According to r2SCAN, tetragonal Hf$_2$Pd$_2$GaBi in I-42d has a polaron-renormalized hole effective mass of 0.71 m0.
According to r2SCAN, tetragonal Zr$_4$MnFe$_3$ in P4/mmm has a paramagnetic Curie temperature θ$_p$ of 815 K.
At the r²SCAN with HSE06 band edges level, W at the Ta position (W$_{Ta}$) in wolframite-type GaTaO$_4$ (at the allowed chemical potentials that minimize its formation energy) shows a formation energy E$_f$ of the defect with charge +1 for a Fermi level at the top of the valence band of -3.24 eV, a formation energy E$_f$ of the defect with charge 0 for a Fermi level at the top of the valence band of 0.73 eV, a formation energy E$_f$ of the defect with charge -1 for a Fermi level at the top of the valence band of 5.16 eV, a formation energy E$_f$ of the defect with charge -2 for a Fermi level at the top of the valence band of 9.81 eV and a formation energy E$_f$ of the defect with charge -3 for a Fermi level at the top of the valence band of 14.84 eV.
At the r²SCAN+rVV10 and r²SCAN level, BeBr2 in Ibam shows a polaron-renormalized hole effective mass of 5.5 m0.
According to r²SCAN+rVV10, tetragonal AuInSe$_2$ in P-42$_1$m has a V$_{zz}$ at the Au nucleus of -49.6 ×10²¹ V/m², a η$_Q$(Au) of 0.33, a magnitude of C$_Q$(Au) of 656 MHz and a frequency of the uppermost Au NQR line of 334 MHz.
At the HSE06 level, triclinic RbMnH$_2$Cl$_8$ in P-1 shows a computed band-gap energy of 1.3 eV.
According to r²SCAN + SOC, tetragonal Hf$_2$MnRu in P4/mmm has a MAE/V of -0.35 MJ/m³ and a magnetocrystalline energy of -0.15 meV per magnetic atom.
According to r2SCAN, tetragonal Y$_3$Pd$_2$Au in P4/mmm has a V$_{zz}$ at the Au nucleus of 0.43 ×10²¹ V/m² and a η$_Q$(Au) of 0.00.
At the PBEsol level, B2 GdAg shows a 300 K current-weighted mean free path of conduction electrons of 6.9 nm and an unsigned degree of spin polarization of the electric current of 0.0 %.
According to r2SCAN, orthorhombic BaPt$_2$Ge$_2$ in Cmcm has a V$_{zz}$ at the Pt nucleus of 22.7 ×10²¹ V/m² and a η$_Q$(Pt) of 0.46.
At the r2SCAN level, the 197Au Mössbauer spectrum of rhombohedral CaMg$_2$Au$_2$Zn$_2$ in R-3m shows a nuclear quadrupole splitting of Au of 2.25 mm/s, a V$_{zz}$ at the Au nucleus of 21.2 ×10²¹ V/m² and a η$_Q$(Au) of 0.00.
According to HSE06 + SOC, p-type carriers in rhombohedral CaBi$_2$Te$_4$ in R-3m has a maximum S²σ/τ at 900 K for abs(S) ≥ 100 μV/K of 11 ×10¹⁰ W/(m K² s).